{"compound": "superlattice of alternating (001) layers of perovskite SrTiO₃ and CaTiO₃", "system": "1/3 superlattice, fully relaxed, space group Pmc2₁, pseudocubic axes with a ≤ b", "method": "PBEsol on r²SCAN+rVV10 geometries", "remark": "not checked against measurements", "mean Sr Born charge Z* parallel to a [e]": 2.53, "site-averaged b-axis Born effective charge of strontium [e]": 2.53, "average c-axis Born charge of strontium [e]": 2.52, "mean Ca Born charge Z* parallel to a [e]": 2.47, "site-averaged b-axis Born effective charge of calcium [e]": 2.47, "average c-axis Born charge of calcium [e]": 2.42}
{"compound": "(Ba, Zr) co-substituted perovskite SrTiO₃ (6 Ba on Sr sites and 6 Zr on Ti sites per 8 formula units)", "system": "monoclinic Cm, one special quasirandom structure, stress-free, pseudocubic axes a ≤ b ≤ c", "method": "PBEsol on r²SCAN+rVV10 geometries", "remark": "not checked against measurements", "mean Sr Born charge Z* parallel to a [e]": 2.62, "site-averaged b-axis Born effective charge of strontium [e]": 2.62, "average c-axis Born charge of strontium [e]": 2.55, "mean Ba Born charge Z* parallel to a [e]": 2.74, "site-averaged b-axis Born effective charge of barium [e]": 2.74, "average c-axis Born charge of barium [e]": 2.74}